Compound & Case & Method & Remark & avg. bond distance for Nd [angstrom] & Shortest nearest-neighbour bond length at Nd sites [angstrom] & Effective coordination number of Nd & Greatest distance of any Nd atom from its ideal site [angstrom] & avg. bond distance for Ba [angstrom] & Shortest nearest-neighbour bond length at Ba sites [angstrom] \\
\hline
perovskite BaTiO3 with 2 Nd for Ba and 2 Al for Ti in 8 formula units & one quasi-random cell, stress-free, space group Cm & r2SCAN+rVV10 & not checked against measurements & 2.654 & 2.455 & 10.8 & 0.23 & 2.807 & 2.742 \\